When the Rh(hfac)(CO)2/N2H4 thermal ALD process for Rh on Rh(211) (doses: 10 Pa for 2 s then 100 Pa for 10 s, with 5 s purges, hfac: hexafluoroacetylacetonate) is calculated with a mean-field microkinetic model on RPBE//rev-vdW-DF2 (worse than guessing on published processes) (remark: this model missed its lab check; every site acts as a step edge in the model; the precursor already loosens a ligand as it lands; the model has no sink for the precursor's carbon, so any that stays limits growth; no growth of Rh, with solid C favoured; that may be false, as this functional puts deposition too far uphill; not yet steady), the net Rh gain per ALD cycle at a substrate temperature of 100 °C is 0.013 atoms/nm².